Calculated properties

[LAK on r²SCAN geometries] gallium zinc oxide (amorphous, 1 Ga per 2 Zn), O atom (bonded to 1 Ga and 2 Zn; 1.59 Å from the defect) at an O vacancy holding two H (charge +2; as one H on metal and a hydroxyl; the missing O was bonded to 2 Ga and 1 Zn; nearest metals Ga at 1.8 Å, Ga at 1.9 Å, Zn at 2.3 Å, Zn at 2.7 Å and Zn at 3.6 Å) (remark: such values missed their lab check; a learned potential made the glass): oxygen-17 quadrupolar coupling C_Q = 3.24 MHz